Calculated properties

amorphous WO3 network, one H2 molecule, at rest in the deepest energy well of a single cell, centered 2.89 Å from the closest atom of the undisturbed matrix, with a closest contact of 2.65 Å between H and O
functional: r2SCAN+rVV10
remark: a learned potential made the glass; its cells are open ones, with large voids
harmonic wavenumber of the guest with the glass held still (highest mode): 4340 cm-1
harmonic wavenumber of the guest with the glass held still (2nd highest mode): 440 cm-1
harmonic wavenumber of the guest with the glass held still (3rd highest mode): 240 cm-1
harmonic wavenumber of the guest with the glass held still (4th highest mode): 180 cm-1
harmonic wavenumber of the guest with the glass held still (5th highest mode): 130 cm-1

amorphous MgAl2O4 network, one He atom, at rest in the deepest energy well of a single cell, centered 2.4 Å from the closest atom of the undisturbed matrix, with a closest contact of 2.46 Å between He and O
functional: r2SCAN+rVV10
remark: a learned potential made the glass
harmonic wavenumber of the guest with the glass held still (highest mode): 410 cm-1
harmonic wavenumber of the guest with the glass held still (2nd highest mode): 320 cm-1
harmonic wavenumber of the guest with the glass held still (3rd highest mode): 220 cm-1

amorphous InGaZnO4 network, one Ar atom, at rest in the deepest energy well of a single cell, centered 2.29 Å from the closest atom of the undisturbed matrix, with a closest contact of 2.83 Å between Ar and Zn
functional: r2SCAN+rVV10
remark: a learned potential made the glass; bonds of the glass change
harmonic wavenumber of the guest with the glass held still (highest mode): 170 cm-1
harmonic wavenumber of the guest with the glass held still (2nd highest mode): 150 cm-1
harmonic wavenumber of the guest with the glass held still (3rd highest mode): 110 cm-1

amorphous As2Se3 network, one CO2 molecule, saddle-point configuration at one amorphous cell's bottleneck, nearest atom 1.62 Å from the bottleneck center in the gas-free matrix, minimum penetrant–matrix distance O–Se 3.04 Å
functional: r2SCAN+rVV10
remark: a learned potential made the glass
harmonic wavenumber of the guest with the glass held still (7th highest mode): 90 cm-1
harmonic wavenumber of the guest with the glass held still (8th highest mode): 70 cm-1

amorphous SnO2 network, one H2O molecule, at rest in the deepest energy well of a single cell, centered 2.27 Å from the closest atom of the undisturbed matrix, with a closest contact of 1.40 Å between H and O
functional: r2SCAN+rVV10
remark: a learned potential made the glass; for the intact gas, which may also react with the glass
harmonic wavenumber of the guest with the glass held still (7th highest mode): 470 cm-1
harmonic wavenumber of the guest with the glass held still (8th highest mode): 380 cm-1
harmonic wavenumber of the guest with the glass held still (9th highest mode): 340 cm-1

amorphous GeS2, one NH3 molecule, at one cell's bottleneck, in a ring of 9 Ge and 9 S atoms, centred 2.21 Å from the nearest atom of the undisturbed glass, closest contact N to Ge 2.17 Å, at the transition state
functional: r2SCAN+rVV10
remark: a learned potential made the glass; a lower path may be missing; the top is approximate, as no saddle converged
harmonic wavenumber of the guest with the glass held still (highest mode): 3510 cm-1
harmonic wavenumber of the guest with the glass held still (2nd highest mode): 3470 cm-1
harmonic wavenumber of the guest with the glass held still (3rd highest mode): 3340 cm-1
harmonic wavenumber of the guest with the glass held still (4th highest mode): 1600 cm-1
harmonic wavenumber of the guest with the glass held still (5th highest mode): 1580 cm-1
harmonic wavenumber of the guest with the glass held still (6th highest mode): 1240 cm-1

amorphous La2Si2O7 network, one Kr atom, at rest in the deepest energy well of a single cell, centered 2.61 Å from the closest atom of the undisturbed matrix, with a closest contact of 2.85 Å between Kr and O
functional: r2SCAN+rVV10
remark: a learned potential made the glass
harmonic wavenumber of the guest with the glass held still (highest mode): 130 cm-1
harmonic wavenumber of the guest with the glass held still (2nd highest mode): 100 cm-1
harmonic wavenumber of the guest with the glass held still (3rd highest mode): 80 cm-1

amorphous TiSi2O6 network, one H2O molecule, at one cell's bottleneck, in a ring of 4 Ti, 6 Si and 10 O atoms, centred 2.05 Å from the nearest atom of the undisturbed glass, closest contact H to O 1.82 Å, at the transition state
functional: r2SCAN+rVV10
remark: a learned potential made the glass; a lower path may be missing
harmonic wavenumber of the guest with the glass held still (highest mode): 3700 cm-1
harmonic wavenumber of the guest with the glass held still (2nd highest mode): 3510 cm-1
harmonic wavenumber of the guest with the glass held still (3rd highest mode): 1570 cm-1
harmonic wavenumber of the guest with the glass held still (4th highest mode): 700 cm-1
harmonic wavenumber of the guest with the glass held still (5th highest mode): 650 cm-1
harmonic wavenumber of the guest with the glass held still (6th highest mode): 510 cm-1

amorphous Zr2Al2O7, one H2 molecule, at one cell's lowest site, centred 2.57 Å from the nearest atom of the undisturbed glass, closest contact H to O 2.24 Å, at rest
functional: r2SCAN+rVV10
remark: a learned potential made the glass; for the intact gas, which may also react with the glass
harmonic wavenumber of the guest with the glass held still (highest mode): 4270 cm-1
harmonic wavenumber of the guest with the glass held still (2nd highest mode): 630 cm-1
harmonic wavenumber of the guest with the glass held still (3rd highest mode): 550 cm-1
harmonic wavenumber of the guest with the glass held still (4th highest mode): 470 cm-1
harmonic wavenumber of the guest with the glass held still (5th highest mode): 340 cm-1
harmonic wavenumber of the guest with the glass held still (6th highest mode): 290 cm-1